Simulation summary

Experimentally, CsI (CsCl type, Pm-3m) has an electron mass of 0.96 m_e (polaron mass). Calculations on NaCl-type CsI with DFT (r2SCAN) yield an average electron effective mass of 0.36 m₀.